crystal	symmetry	system	method	remark	result	experimental value
MnFe2Ni2	R-3m	(0001) surface, 12.0 Å film	HISS	doubtful: the cells may be in different spin or electronic states, so their differences needn't come from the stated change	net magnetic moment 2.38 μB per atom	-
CdHg3Ge2Te8	No. 5	-	r²SCAN	-	formation energy -0.18 eV per atom	-
(11-20) lead sulfide surface	No. 194	d_slab = 8.1 Å	HSE06	-	theoretical band gap 1.51 eV	bulk PbS (Fm-3m): band gap 0.4 eV (298 K)
Nb3Cr3C	Fd-3m	V substituting for Cr (6-fold site), 1 in 12	r²SCAN	-	substitution energy -0.46 eV	-
MgZn3SeSTe2	No. 5	-	SevenNet-l3i5 (machine-learned potential)	-	volume 26.5 Å³ per atom	-
Sc2Ni3Sn2	No. 160	neutral V_Ni (11-fold site), supercell of 28 atoms	r²SCAN	-	density of states within about 0.4 eV of the Fermi level 0.623 states/eV per atom	-
Al8Ge	I4/mmm	Zn substituting for Al (next to 11 Al and 1 Ge), 1 in 24	HSE06	-	density of states within about 0.4 eV of the Fermi level 0.336 states/eV per atom	-
(010) tungsten diphosphide surface	No. 12	d_slab = 7.9 Å	PET-OMat-S (machine-learned potential)	-	surface energy 1.67 J/m²	-
Na2AuCoO4	Amm2	Cl substituting for O (5-fold site), 1 in 16	optPBE-vdW	not the ground state	theoretical gap between filled and empty levels 0.162 eV	-
niobium tetrafluoride	No. 139	nanosheet, 2 ML	r2SCAN+D3(BJ)	doubtful: the average over energy may be far from the value at the Fermi level itself, and can even change the other way	density of states within about 0.2 eV of the Fermi level 0.338 states/eV per atom	-
ordered Rb0.5K2.5As	No. 156	neutral V_K (next to 3 As, 3 K and 3 Rb), supercell of 24 atoms	DD-r2SCANH	doubtful: the run may have ended in a false, metastable or unconverged electronic or spin state	theoretical widest gap near the Fermi level 0.551 eV; theoretical gap between filled and empty levels 0.288 eV; largest spin moment on one atom 0.142 μB	-
lanthanum zirconate	No. 227	Zn_Zr, 1/8 substitution	PBEsol	-	net spin moment of the cell 2 μB; largest spin moment on one atom 0.251 μB	-
(100) Hf4Ru3Ir surface	No. 139	d_slab = 11.4 Å	PBEsol	-	surface energy 2.21 J/m²	-
Y4Ir2Pd	No. 12	-	HISS	-	volume 22.7 Å³ per atom	-
InAl3As3Sb	No. 156	-	PET-OMat-S (machine-learned potential)	-	bulk modulus 55 GPa	-
Ga3S4	No. 141	-	HSE06	-	density of states within about 0.4 eV of the Fermi level 0.232 states/eV per atom	-
orthorhombic MnAl6	-	Si_Al (site 2 of 3), with 8.33% silicon	r2SCAN+rVV10	-	density of states within about 0.4 eV of the Fermi level 0.322 states/eV per atom	-
(100) La2PdO2 surface	No. 139	d_slab = 5.9 Å	r2SCAN+D3(BJ)-ATM	-	work function 2.73 eV	-
Ti2TaAl3	Cmmm	neutral Ti vacancy, 36-atom cell	r²SCAN	-	mean outward shift of the defect site's first shell of neighbours -0.016 Å; largest shift of a host atom 0.055 Å	-
strontium indate	No. 11	-	LDA (VWN)	-	theoretical band gap 2.04 eV	SrIn2O4 (tunnel structure, Pnma): band gap 3.6 eV
LuAlC	No. 11	-	HSE06	-	density of states within about 0.4 eV of the Fermi level 0.097 states/eV per atom	-
(100) Ta3Pd surface	No. 65	d_slab = 3.4 Å	r2SCAN+SOC	-	theoretical band gap 0.00 eV	-
CuPdBiSe3	P212121	(001) surface, 13.3 Å film	HSE06	-	theoretical band gap 1.38 eV	-
(100) KBa2BiO5 surface	No. 71	d_slab = 8.6 Å	HISS+SOC	doubtful: it includes the strain energy of another functional's geometry	surface energy 0.53 J/m²	-